DFT results

| crystal | symmetry | system | method | computed energy gap [eV] |
|---|---|---|---|---|
| BiSF(11-20) surface | P63mc, hexagonal | t_film = 8.1 Å | r2SCAN meta-GGA | 2.27 |